Computed values

PBEsol run on Hf2CuC (P63/mmc) finished: atomic volume = 15 A^3/atom
LDA run on RbTe (Pbam) finished: formation enthalpy = -0.9 eV/atom